First-principles data

c-indium oxide, $\mathrm{C_{O}}$ defect, net spin 1 μB at charge +5 and 0 μB at charge +4, in a metastable form at charge +4 / HISS (remark: it has rearranged away from the named sites; one charge is never the lowest (negative U); the same atoms are lower as another defect; an unsure charge correction; the host also self-traps holes; from an extrapolated curve; such barriers missed their lab check, and real ones can be far lower) / Marcus-theory energy barrier to hole capture, initial charge +4 0.46 eV
monoclinic hafnium oxide [#14], nearest-neighbor $\mathrm{Ca_{Hf}}$–$\mathrm{H_{i}}$ pair, net spin 1 μB at charge -2 and 0 μB at charge -3, in a metastable form at charge -2 / HSE06 (remark: one charge is never the lowest (negative U); the pair isn't bound at some charges; the host also self-traps holes; such barriers missed their lab check, and real ones can be far lower) / Marcus-theory energy barrier to hole capture, initial charge -3 0.14 eV